Simulation summary

With r²SCAN, we obtain for Sc6P3Se2S in C2/m an unscreened free-electron (Drude) plasma energy of 4.23 eV, a lowest unscreened intraband plasma energy over electric-field directions of 3.48 eV, a first (lowest) plasmon energy of 1.54 eV, a transparency bandwidth above the plasmon resonance of 0.00 eV, an absorptance averaged over the solar spectrum in the opaque limit of 58 % and a light transmittance τv of a 10 nm layer of 56 %. Calculations on LaNbRu in P4/nmm with r²SCAN yield an unscreened free-electron (Drude) plasma energy of 4.54 eV, a lowest unscreened intraband plasma energy over electric-field directions of 4.32 eV, a first (lowest) plasmon energy of 12.19 eV, an absorptance averaged over the solar spectrum in the opaque limit of 43 %, a light transmittance τv of a 10 nm layer of 18 % and an energy width ΔE of the hyperbolic window of 0.00 eV.